Simulation summary

Formula	Space group	System	Theory	Remark	Result
a-Ga-Zn-O (cation ratio Ga:Zn = 5:1)	-	O atom (bonded to 3 Ga at 1.82 to 2.04 Å), defect-free, quenched sample 2	r²SCAN	such values missed their lab check; a learned potential made the glass	¹⁷O quadrupole coupling constant (C_Q) 3.65 MHz; asymmetry parameter η of the electric field gradient tensor 0.64
reaction Ta(CH3)3Cl2(g) + 5 SiH2I2(g) → TaSi2(s) + 5/2 SiI4(g) + 1/2 SiCl2(g) + 3 H2(g) + 3 CH4(g) + HCl(g)	-	-	ωB97M(2) with measured sublimation enthalpies and rev-vdW-DF2's formation energy of the solid	the same calculation in ωB97M-V missed its lab check	reaction enthalpy at 298 K -2.54 eV
HNEtMe adsorbed on α-quartz SiO2(0001) with 9.7 geminal silanols per nm²	-	coverage 0.70 per nm², intact	r2SCAN+rVV10	at best metastable, as a reacted form is lower in r2SCAN+rVV10	shortest hydrogen bond donated by surface O-H groups, H···N distance 1.49 Å; largest change in d(C–N) from the free to the adsorbed molecule 0.019 Å
a 2-atom Cu cluster on bare NiAl(110)	-	lowest flat-lying form	r2SCAN+rVV10	-	shortest intracluster Cu–Cu distance 2.64 Å; shortest distance to a surface Ni atom 2.30 Å; cluster charge by Bader (QTAIM) partitioning -0.58 e; total Hirshfeld spin moment of the cluster 0.0 Bohr magnetons; adhesion energy relative to the free cluster frozen in its supported geometry (positive = bound) 5.33 eV
gaseous Co(thd)2	-	thd: 2,2,6,6-tetramethyl-3,5-heptanedionato	PBE0-D3(BJ)	-	energy of the doublet relative to the quartet 45.5 kJ/mol
the gas-phase dissociation SiH3(OEt) → SiH3 + OEt	-	-	B2GP-PLYP-D3(BJ)//ωB97X-D3(BJ)	not checked against measurements; a structure keeps a stray imaginary mode	bond dissociation energy (BDE) at 0 K 4.70 eV
SiH3(NEt2) adsorbed on Si(100)-(2×1), with one H on each dimer atom	-	coverage 0.85 per nm², intact	ωB97M-V//r2SCAN+rVV10	not checked against measurements	E_ads (negative for stable adsorption) -0.59 eV
the reaction MoI* + H* → Mo* + HI* on Si-terminated Mo3Si(110)	-	-	rev-vdW-DF2	this method missed its lab check; probably too high; no saddle, and the path may rise further	barrier along the proposed path, relative to the separately adsorbed reactants 1.89 eV
(110) face of bare tantalum	-	ordered monolayer of the carboxylic acid C19H38O2 (R-COOH → RCOO* + ½ H2, R = octadecyl)	rev-vdW-DF2	not checked against measurements; a small difference, which magnifies errors; at one density or more, a carboxylate has bent over, and binds through its carbon too	differential reaction energy per molecule from 3.72 to 4.35 molecules/nm² (negative = favorable) -7.6 eV; differential reaction energy per molecule from 4.35 to 5.21 molecules/nm² (negative = favorable) -2.3 eV
clean TiN(100) versus amorphous SiO2 with a surface OH density of 4.1 per nm²	-	initial uptake of tricarbonyl(trimethylenemethane)ruthenium after the inhibitor 1,2,4-triazole (100 Pa; a layer with a one-molecule gap in each cell wherever it stays), precursor at 10 Pa	transition-state theory on r2SCAN+rVV10 (no better than guessing on published processes)	this method missed its lab check on sticking probabilities; first steps on ideal surfaces, not a film's selectivity; one patch of a glass that a learned potential made; the reference surface relaxed to a lower form; the slab has a lower form; this approach missed its lab check on selectivity; uptake on TiN(100) may be too low	log₁₀ of the uptake-rate ratio of TiN(100) to SiO2 at 150 °C -8.1
Cp_ad → CHCHCHCHCH_ad reaction on the (111) face of Rh	-	-	harmonic transition-state theory on RPBE//rev-vdW-DF2	-	log10 k_fwd (s⁻¹) at 200 °C 0.6; log10 k_fwd (s⁻¹) at 300 °C 2.8; log10 k_fwd (s⁻¹) at 400 °C 4.3; log₁₀ of the backward rate constant k_b (s⁻¹) at 300 °C 6.4
amorphous Si4O5N2	-	reaction Si-N + HF → Si-F + H-N of one molecule with one Si-N bond, at one 1.73 Å bond picked as typical, with the attacked Si bonded to 2 O and 2 N, and the leaving N to 3 Si at angles of 107° and 129° to the bond	rev-vdW-DF2 on r2SCAN+rVV10 geometries	not checked against measurements; a learned potential made the glass	E(pre-reaction complex) − E(empty glass) − E(free molecule) -0.35 eV
Ta(HCl)(NH2)Cl adsorbed on the N termination of epsilon-TaN(10-11)	-	-	rev-vdW-DF2	this method missed its lab check; some starts fell apart, so it may be short-lived	formation energy referenced to solid Ta and gas-phase HCl, NH3 and H2 -3.56 eV
rutile GeO2	-	interstitial Cr atom	r²SCAN	a lower state may be missing	number of unpaired electrons (q = +3) 3; number of unpaired electrons (q = +2) 2; Cr site-projected magnetic moment inside the PAW augmentation sphere, defect charge +3 2.58 Bohr magnetons; Cr site-projected magnetic moment inside the PAW augmentation sphere, defect charge +2 2.00 Bohr magnetons
Mo	Im-3m	(12 5 5) surface, unreconstructed, vicinal to (211)	PBEsol	not checked against measurements	WF 4.10 eV
TiN	Fm-3m	Si migration by the vacancy mechanism, on N's site, paired with a vacancy of N	RPBE on r2SCAN geometries	not checked against measurements	binding energy of the solute–vacancy pair (positive values mean binding) 0.16 eV
Si(OEt)4 adsorbed on bare Cu(111)	-	coverage 0.67 per nm², intact	r2SCAN+rVV10	-	deformation energy of the surface 0.06 eV; deformation energy of the adsorbate 0.22 eV; interaction term of the adsorption energy, with adsorbate and surface in their deformed geometries -1.62 eV; nonlocal dispersion contribution to the adsorption energy -0.85 eV
bare Ru(0001)	-	reaction HfCp(OMe)3 → C8H13HfO3* + H* (by C-H scission; HfCp(OMe)3 = (cyclopentadienyl)trimethoxohafnium) at a full inhibitor layer of acetic acid (bound by AcOH → C2H3O2* + ½ H2; 7.6 per nm²), less one molecule per cell,, 1.57 nm² cell, gas at 10 Pa	transition-state theory on rev-vdW-DF2//r2SCAN+rVV10	not checked against measurements; assumes that the H is carried off; with estimated vibrations	log₁₀ of the net reaction rate per surface site (s⁻¹) at 150 °C, side reactions ignored -17.1; log₁₀ of the net reaction rate per surface site (s⁻¹) at 250 °C, side reactions ignored -15.0; log₁₀ of the net reaction rate per surface site (s⁻¹) at 350 °C, side reactions ignored -13.6
H2O2-mediated Si–Si oxidation in water at the SiH2-Si edge unit of a Si(100) cluster model (ten-atom Si cage, dangling bonds saturated with hydrogen)	-	3 further explicit waters, etchant at 1 mol/L, multistep oxidation	ωB97M-V/SMD//B3LYP-D4	this method missed its lab check	reactant complex (RC) electronic energy relative to infinitely separated reactants -24.2 kJ/mol; ΔE_el(separated reactants → TS1, Si–O formation + 2 H transfers) 54.2 kJ/mol; electronic energy of the intermediate relative to the separated reactants (with the bond whole) 52.3 kJ/mol; electronic energy of the second transition state relative to the separated reactants (Si-O forms, Si-Si breaks and O-O breaks) 75.5 kJ/mol; electronic energy of the product complex relative to the isolated reactants -495.3 kJ/mol
isolated Li⁰–Os⁰ atom pair	-	lowest electronic state found, head-on collision, by centre-of-mass energy	scalar-relativistic CCSD(T)	not checked against measurements; lacks spin-orbit coupling, which matters here	internuclear separation at closest approach for E = 1 eV 1.618 Å; internuclear separation at closest approach for E = 3 eV 1.468 Å; internuclear separation at closest approach for E = 10 eV 1.218 Å; internuclear separation at closest approach for E = 30 eV 0.980 Å; internuclear separation at closest approach for E = 100 eV 0.738 Å
amorphous Si3N4 with 4.3 NH2 and 4.3 NH per nm²	-	reaction NH2* + EtOH → OEt* + NH3 (EtOH = ethanol), 1.16 nm² cell	r2SCAN+rVV10	this method missed its lab check on barriers; its edge-sharing tetrahedra may be unusually reactive; one patch of a glass that a learned potential made; the slab has a lower form	transition-state energy relative to the adsorbed state 1.58 eV; apparent activation energy relative to the separated reactants 0.70 eV
ligand substitution reaction [Ru(H2O)6]³⁺ + C2H4N4 → [Ru(C2H4N4)(H2O)5]³⁺ + H2O in water	-	ligand, in any protonation state: 3-amino-1,2,4-triazole	r2SCAN-D4/SMD//B3LYP-D4 with no outer waters	the same calculation in ωB97M-V/SMD missed its lab check; the method's mean absolute error on like measurements is 8.8 log units	lg K for complex formation at 25 °C 13.5
gaseous Cu(vtms)⁻	-	singlet, in loosely held pieces, anion of: (vinyltrimethylsilane)copper	ωB97X-D3(BJ)	-	ZPVE 4.195 eV
gas-phase reaction Zn(NHtBu)2 → Zn(NH2)(NHtBu) + Me2C=CH2	-	-	transition-state theory on CCSD(T)//PBE0-D3(BJ)	not checked against measurements	base-10 logarithm of the high-pressure limiting rate constant (in s⁻¹) at 200 °C -16.8; base-10 logarithm of the high-pressure limiting rate constant (in s⁻¹) at 300 °C -11.5; base-10 logarithm of the high-pressure limiting rate constant (in s⁻¹) at 400 °C -7.7
gas-phase ion-pair formation e⁻ + AsHEt → AsH⁻ + C2H5⁺ + e⁻	-	-	ωB97M-V//ωB97X-D3(BJ)	not checked against measurements	thermochemical threshold at 0 K 9.34 eV
F on O's site in amorphous In-Ga-Zn oxide (In:Ga:Zn = 1:1:2)	-	at an O site originally bonded to Ga at 1.86 Å, Ga at 1.88 Å, Zn at 1.99 Å, Fermi level at the conduction band minimum, against ½F2 and ½O2	HISS	a learned potential made the glass; not checked against measurements; one site in one model	E_f (q = +1) -0.38 eV
unsupported 6-cation-layer (010) slab cleaved from ferroelectric o-Hf0.5Zr0.5O2 (Pca21)	-	polar axis c, Hf and Zr in alternate planes, with 1 NH3 taken up on each face per 27 Å² cell	HSE06 on r2SCAN+rVV10 geometries	not checked against measurements	surface energy γ (mean of both faces, relative to the crystal and free NH3 at 0 K) 1.00 J/m2; relative energy (references: bulk monoclinic P21/c and free NH3, 0 K) 343.6 meV per cation; parent-crystal ΔE vs. bulk monoclinic (P21/c) 66.5 meV per cation; adsorption energy per NH3 relative to the bare film (negative if favorable) -1.369 eV
amorphous InGaZnO4	-	O atom (bonded to 1 Ga and 2 Zn; 3.73 Å from the defect) at interstitial H (charge +1; as a hydroxyl; nearest metals Ga at 2.4 Å, Zn at 2.6 Å, Ga at 2.6 Å, Ga at 3.1 Å and Zn at 3.1 Å)	LAK on r2SCAN geometries	such values missed their lab check; a learned potential made the glass	¹⁷O quadrupole coupling constant (C_Q) 4.25 MHz
F-substituted β-Ga2O3(010) (rearranged, initially clean, 5.1 O replaced per nm², 2 F per replaced O)	-	reaction O(surface) + F2(g) → 2 F(surface) + 1/2 O2(g), 1.37 nm² cell	rev-vdW-DF2//r2SCAN+rVV10	not checked against measurements; a rebuilt layer, which a real surface needn't reach	mean reaction energy between zero coverage and this coverage -4.83 eV
an interstitial O2 molecule in amorphous Ga-Zn oxide (Ga:Zn = 1:2)	-	at a site beside a void where it rests at charge 0 as a triplet O2 molecule, with O bonded to no metal, and O bonded to Zn at 2.48 Å, Fermi level at the conduction band minimum, against O2 gas	HSE06	a learned potential made the glass; not checked against measurements, and a related check on crystals missed; without dispersion; one site in one model	E_f (q = -1) -0.40 eV
Mg_Ga with added H near the a-Al2O3/a-InGaZnO4 interface	-	2.3 Å into the amorphous InGaZnO4 from interface 1	HISS	one site in one model; includes a wider rearrangement of the stack; the same calculation in HSE06 missed its lab check	ε(+2/0) − E_VBM, a-InGaZnO4 1.86 eV
tetragonal O3PbTi	P4mm	interstitial N atom, in the growth that favours it most, with chemical potentials relative to the elements of -1.03 eV for N	r2SCAN with HSE06 band edges	a lower state may be missing; not checked against measurements	ΔE_f(q = +3) with the Fermi energy at the VBM 2.17 eV; ΔE_f(q = +2) with the Fermi energy at the VBM 3.33 eV; ΔE_f(q = 0) with the Fermi energy at the VBM 4.94 eV; ΔE_f(q = -1) with the Fermi energy at the VBM 6.52 eV; ΔE_f(q = -2) with the Fermi energy at the VBM 9.45 eV; ΔE_f(q = -3) with the Fermi energy at the VBM 11.20 eV